crystal & space group & theory & result & experimental value \\
\hline
T-La2CuO4 & I4/mmm & DFT (r2SCAN) & density 7.14 g cm⁻³; formation energy ΔE$_{cp}$ relative to the most competing phases 29 meV atom⁻¹; cohesive energy E$_{c}$ 6.15 eV atom⁻¹ & La2CuO4 (Cmce): density 7.03 g/cm³ (single crystal, annealed in N2) \\
huntite-type erbium aluminum borate & - & DFT (PBE) & density 4.37 g cm⁻³; formation energy ΔE$_{cp}$ relative to the most competing phases 4 meV atom⁻¹ & - \\
LiGaSi & F-43m & DFT (r2SCAN) & density 3.46 g cm⁻³; formation energy ΔE$_{cp}$ relative to the most competing phases 8 meV atom⁻¹; cohesive energy E$_{c}$ 3.27 eV atom⁻¹ & - \\
RbCuHgS2 & Cccm & r2SCAN+rVV10 & density 5.97 g cm⁻³; cohesive energy E$_{c}$ 2.95 eV atom⁻¹ & - \\